amorphous InGaZnO4 (cooled at 3 K/ps), O atom (bonded to 1 In, 1 Ga and 1 Zn; to 2 In, 1 Ga and 1 Zn without the defect; 3.60 Å from the defect) at an O vacancy holding two H (charge +2; as one H on metal and a hydroxyl; the missing O was bonded to 2 In, 1 Ga and 1 Zn; nearest metals Ga at 1.9 Å, Zn at 2.1 Å, In at 2.3 Å, In at 2.5 Å and Zn at 3.3 Å) by DFT (r2SCAN) (remark: not checked against measurements; a learned potential made the glass; without the cell's charged background, about 0.2 eV higher per unit of positive charge; with the core hole its sign may differ) => O 1s XPS binding energy shift (initial-state approximation) referenced to the mean of all O sites in the defect-free film 0.26 eV, initial-state O 1s core-level shift (CLS) from the same atom's binding energy in the pristine structure 0.06 eV